Ag7MnO12 in No. 216 | r²SCAN | K0: 129 GPa
Al15BiSb8As8 in No. 5, start: r²SCAN | GW (G0W0@r²SCAN) | computed Eg: 0.7 eV